{"compound": "a free-standing (001) film of 6 cation layers cut from polar orthorhombic (Pca21) HfO2", "system": "polar axis c, with 2 × (O replaced by NH) on each face per 26 Å² cell, faces named by its polarization as cut", "method": "r2SCAN+rVV10", "remark": "not checked against measurements; the film left that phase as it relaxed, and what it became depends on the search", "cation-plane spacing d(1–2), numbered inwards from the face at the positive end of the polarisation [Å]": 2.496, "cation-plane spacing d(2–3), numbered inwards from the face at the positive end of the polarisation [Å]": 2.611, "cation-plane spacing d(3–4), numbered inwards from the face at the positive end of the polarisation [Å]": 2.605, "cation-plane spacing d(4–5), numbered inwards from the face at the positive end of the polarisation [Å]": 2.611, "cation-plane spacing d(5–6), numbered inwards from the face at the positive end of the polarisation [Å]": 2.496}